Calculated properties

Calculations on an oxygen interstitial neighboring an aluminum-on-gallium substitution in IGZO (InGaZnO4) (P2/m) (Ga and Zn ordered in rows, charge +1, spin 1/2, about Cs symmetry, nucleus: In with 6 O at 2.13 to 2.36 Å, 2.36 Å from the atom with the most spin) with HSE06 (remark: the isotropic part lacks core polarization) yield a principal ¹¹⁵In hyperfine value (smallest in size) of -12.1 MHz, a principal ¹¹⁵In hyperfine value (middle in size) of -12.2 MHz and a principal ¹¹⁵In hyperfine value (largest in size) of -13.9 MHz.